DFT results

Si, silicon–indium complex (Si(i)–In(Si)), trigonal C_3v center, charge q = +1 by PBEsol at r2SCAN's lattice -> bond length r(Si–In) at the defect centre (64-site cell, one-point Brillouin-zone sampling) 2.535 angstrom